Crystal	Space group	System	Functional	Remark	Result
monoclinic Y5PdSe4	C2/m, #12	-	r²SCAN	-	B_0 74 GPa
(213) D022 Pd3In surface	-	-	r²SCAN	-	WF 4.60 eV
(021) monoclinic ditungsten trinitride surface	Cm, #8	-	r²SCAN	-	specific surface energy 2.52 J/m²
orthorhombic Na3CuO2	Ibam, #72	-	r²SCAN	-	theoretical density 3.39 g/cm3; ΔE vs. competing phases 7 meV per atom; atomization energy per atom 3.37 eV atom⁻¹
(110) tetragonal PrRh2Zn4 surface	P4_2/mnm, #136	-	RPBE	-	E_ad of H using RPBE -0.32 eV
rhombohedral CdHf(BO3)2	R-3, #148	-	r²SCAN	-	net magnetization 0.00 Bohr magnetons per atom
orthorhombic Mg2SiSe4	Pnma, #62	-	r2SCANh	-	calculated E_g (direct) 3.21 eV; calculated fundamental gap including spin–orbit effects 3.20 eV; theoretical density 3.99 g/cm3; ΔE vs. competing phases -19 meV per atom
Rh5Si3	Pbam	(041) surface	RPBE	on (041), C nearest to Rh, O to Si, at a higher saddle than the lowest, with the bond at 1.29 Å	CO2 dissociation TS energy (RPBE) 0.64 eV